Calculated properties

Formula; Space group; Theory; Remark; Result
MgPuO2(OH)4·2H2O; C2/m, #12; r2SCAN+rVV10; the magnetic order is undecided; "maximum local magnetic moment 1.67 μB; net magnetization 0.14 T; energy of the lowest non-ferromagnetic order relative to the ferromagnetic state 0.0 meV per magnetic atom"
Ca2FeCo2Ge5; Ibam, #72; DFT (r2SCAN); -; magnetization M 0.24 μB per atom
BaZn2Sb2; Pnma; DFT-PBE; -; ΔHf -0.55 eV atom⁻¹
La2MnFeO6; P21/c, #14; r2SCAN+U; -; density 6.59 g cm⁻³